Task: estimate the r2SCAN meta-GGA result for an In atom (neighbours O at 2.05, 2.07, 2.18, 2.19 and 2.23 Å; nearest metal In at 3.14 Å; 2.35 Å from the defect) at an O vacancy (charge +2; the missing O was bonded to 3 In; nearest metals In at 2.3 Å, In at 2.4 Å, In at 3.0 Å, Ga at 3.5 Å and In at 3.6 Å) in amorphous InGaZnO4 of low density (5.53 g/cm³) (remark: not checked against measurements; a learned potential made the glass; includes a lasting rearrangement of the glass; without the cell's charged background, about 0.2 eV higher per unit of positive charge; with the core hole its sign may differ).
Answer: initial-state In 1s binding energy relative to the average for indium in the defect-free film 0.17 eV and ΔEB(In 1s, initial state) with respect to the same site in the defect-free cell 0.81 eV